{"formula": "beta-Si₃N₄ (0001) with 6.0 OH and 6.0 NH groups per nm²", "case": "reaction O-H* + Ru(C6H6)(chd) → O-Ru(chd)(C6H6·H)* (Ru(C6H6)(chd) = (benzene)(1,3-cyclohexadiene)ruthenium), 1.50 nm² supercell", "xc": "HSE06-D3(BJ)//r2SCAN+rVV10", "remark": "not checked against measurements; the slab has a lower form", "reaction energy to the adsorbed products, relative to the separated reactants [eV]": 0.39}
{"formula": "amorphous Si2N2O with 1.7 NH2, 3.4 OH and 3.4 NH per nm²", "case": "reaction O-H* + RuCp2 → O-Ru(C5H5)* + CpH (RuCp2 = bis(cyclopentadienyl)ruthenium), 1.18 nm² cell, gas at 10 Pa", "xc": "transition-state theory on r2SCAN+rVV10", "remark": "not checked against measurements; its edge-sharing tetrahedra may be unusually reactive; one patch of a glass that a learned potential made; the slab has a lower form", "Arrhenius desorption energy E_des of the gaseous product, T = 250 °C [eV]": 1.62, "lg(A/s⁻¹), desorption of the gaseous product, T = 250 °C": 18.9, "250 °C desorption rate constant of the gaseous product, as log10(k/s⁻¹)": 3.3}
{"formula": "non-crystalline Al₂O₃ with 7.2 surface OH groups per square nanometer", "case": "reaction [C8H18O3P]H* + MoCl5 → [C8H18O3P]MoCl4* + HCl at a full inhibitor layer of octylphosphonic acid (bound by OctPO3H2 → OctPO3H2*; 4.5 per nm²), 1.11 nm² supercell", "xc": "rev-vdW-DF2//r2SCAN+rVV10", "remark": "not checked against measurements; from a constrained structure, not a true saddle; one patch of a glass that a learned potential made; the reference layer relaxed to a lower form; the slab has a lower form", "saddle-point energy relative to the isolated reactants [eV]": 2.32, "barrier height measured from the adsorbed state [eV]": 2.80}
{"formula": "non-crystalline HfO₂ with 6.7 surface OH groups per square nanometer", "case": "reaction O-H* + HfCpCl3 → O-Hf(C5H5)Cl2* + HCl (HfCpCl3 = trichloro(cyclopentadienyl)hafnium) at a full inhibitor layer of aniline (bound by aniline + OH* → C6H6N* + H2O; 4.2 per nm²), 10 Pa gas pressure, 1.19 nm² cell", "xc": "transition-state theory on HSE06-D3(BJ)//r2SCAN+rVV10", "remark": "not checked against measurements; a higher saddle may lie on the way; from a constrained structure, not a true saddle; one patch of a glass that a learned potential made; the products lie above the transition state; with estimated vibrations", "log10(k/s⁻¹) from the adsorbed state at 250 °C": -13.6}
{"formula": "bare TaN(100) (cubic, distorted)", "case": "MoOF4 adsorbed, 1.54 nm² supercell", "xc": "r2SCAN+rVV10", "remark": "not checked against measurements; a structure isn't fully relaxed; the ideal slab's distortion is peculiar to this cell", "molecular ΔE_ads (negative for binding) [eV]": -6.56}
{"formula": "bare Ru(101̄0) slab", "case": "MoCl5 adsorbed, 10 Pa gas pressure, 0.92 nm² cell", "xc": "transition-state theory on r2SCAN+rVV10", "remark": "r2SCAN+rVV10's magnetism here may be an artefact", "log10 of the equilibrium fractional coverage by the intact molecule at 250 °C, ignoring reactions": 0.0}
{"formula": "bare Cu(111) slab", "case": "reaction [C6H6N]* + TiBr4 → Br* + [C6H6N]TiBr3 at a full inhibitor layer of aniline (bound by aniline → C6H6N* + ½ H2; 5.4 per nm²), less one molecule per cell,, 1.48 nm² supercell", "xc": "optB88-vdW//r2SCAN+rVV10", "remark": "not checked against measurements", "ΔE_rxn (separated reactants → separated products) [eV]": -0.59}
{"formula": "bare Pt(111) slab", "case": "reaction Ru(cymene)(chd) → C16H21Ru* + H* (by C-H scission; Ru(cymene)(chd) = (1,3-cyclohexadiene)(p-cymene)ruthenium), 1.07 nm² supercell", "xc": "optB88-vdW//r2SCAN+rVV10", "remark": "r2SCAN+rVV10 missed its lab check on barriers; a higher saddle may lie on the way; crowded by its periodic images; its electronic state is in doubt", "saddle-point energy relative to the isolated reactants [eV]": -1.74}